With r2SCAN+rVV10, we obtain for Ba12RhPt5 [C2/m] an electric field gradient Vzz at Rh of -0.86 ×10²¹ V/m² and an EFG asymmetry parameter η at the Rh site of 0.07.
With r2SCAN+U, we obtain for InNp2F8 [C2/m] an electric field gradient Vzz at In of -1.02 ×10²¹ V/m², an EFG asymmetry parameter η at the In site of 0.48, a modulus of the indium nuclear quadrupole coupling e²Qq/h of 19.1 MHz and a highest NQR transition frequency for In of 3.13 MHz.
With r²SCAN, we obtain for Ca2Ir2InGa3 [Cm] an electric field gradient Vzz at In of 9.62 ×10²¹ V/m², an EFG asymmetry parameter η at the In site of 0.47, a modulus of the indium nuclear quadrupole coupling e²Qq/h of 180 MHz and a highest NQR transition frequency for In of 29.4 MHz.
Calculations on Cs2NaNiBr6 [P-3m1] with r2SCAN+U+rVV10 yield an electric field gradient Vzz at Cs of 4.84 ×10²¹ V/m², an EFG asymmetry parameter η at the Cs site of 0.00, a modulus of the cesium nuclear quadrupole coupling e²Qq/h of 0.401 MHz, a highest NQR transition frequency for Cs of 0.086 MHz, an electric field gradient Vzz at Na of -0.31 ×10²¹ V/m² and an EFG asymmetry parameter η at the Na site of 0.00.
Calculations on Hf3Pt12Sn [P4/mmm] with r²SCAN yield an electric field gradient Vzz at Sn of 2.75 ×10²¹ V/m² and an EFG asymmetry parameter η at the Sn site of 0.00.
With r²SCAN, we obtain for Ni5AlAs2 [Immm] an electric field gradient Vzz at Al of 2.62 ×10²¹ V/m², an EFG asymmetry parameter η at the Al site of 0.15, a modulus of the aluminum nuclear quadrupole coupling e²Qq/h of 9.30 MHz, a highest NQR transition frequency for Al of 2.78 MHz, an electric field gradient Vzz at As of -12.0 ×10²¹ V/m² and an EFG asymmetry parameter η at the As site of 0.27.
Calculations on KTl2SrBr5 [Cmc21] with r2SCAN+rVV10 yield an electric field gradient Vzz at K of -2.05 ×10²¹ V/m², an EFG asymmetry parameter η at the K site of 0.81, a modulus of the potassium nuclear quadrupole coupling e²Qq/h of 2.99 MHz, a highest NQR transition frequency for K of 1.65 MHz, an electric field gradient Vzz at Sr of 1.67 ×10²¹ V/m² and an EFG asymmetry parameter η at the Sr site of 0.23.
Calculations on CsNaThCl6 [P-31c] with r2SCAN+rVV10 yield an electric field gradient Vzz at Cs of -2.20 ×10²¹ V/m², an EFG asymmetry parameter η at the Cs site of 0.00, a modulus of the cesium nuclear quadrupole coupling e²Qq/h of 0.182 MHz, a highest NQR transition frequency for Cs of 0.039 MHz, an electric field gradient Vzz at Na of 0.00 ×10²¹ V/m² and an electric field gradient Vzz at Th of -1.73 ×10²¹ V/m².